{"compound": "Cl on O's site in amorphous InGaZnO4 of low density (4.75 g/cm³)", "system": "at an O site originally bonded to Zn at 1.95 Å, Zn at 2.00 Å, Zn at 2.05 Å, In at 2.06 Å", "method": "DFT-r2SCAN", "remark": "a learned potential made the glass; not checked against measurements; one site in one model; includes a lasting rearrangement of the glass; in a larger cell the conduction band may take its electrons", "transition level below conduction band (+1/-1) [eV]": -0.33}
{"compound": "H interstitial in amorphous In-Zn-O (In:Zn = 2:1)", "system": "model 1 (168 atoms/cell)", "method": "DFT-HSE06", "remark": "a learned potential made the glass; not checked against measurements; the RPA puts such levels lower in energy", "transition level below conduction band (+1/-1, between each charge's most stable site, counting only the hydride at -1) [eV]": -1.29, "transition level below conduction band (+1/-1, between each charge's most stable site) [eV]": -0.61}
{"compound": "interstitial O in amorphous In-Ga-Zn oxide (In:Ga:Zn = 1:4:1)", "system": "at a site where it rests at charge 0 as a peroxide ion, with O bonded to Ga at 2.03 Å, Ga at 2.10 Å, and O bonded to Zn at 2.03 Å, In at 2.17 Å, In at 2.25 Å", "method": "HISS", "remark": "a learned potential made the glass; not checked against measurements, and a related check on crystals missed; a single hole may be bound too weakly; one site in one model", "transition level below conduction band (0/-1) [eV]": 1.57, "transition level below conduction band (-1/-2) [eV]": 2.31, "transition level above valence band (0/-1) [eV]": 2.37, "transition level above valence band (-1/-2) [eV]": 1.63}
{"compound": "N on O's site in amorphous In-Zn oxide (In:Zn = 5:1)", "system": "at an O site originally bonded to Zn at 1.90 Å, In at 2.09 Å, In at 2.22 Å", "method": "DFT-HSE06", "remark": "a learned potential made the glass; not checked against measurements, and a related check on crystals missed; the RPA puts such levels lower in energy; one site in one model", "transition level below conduction band (+1/-1) [eV]": -0.27}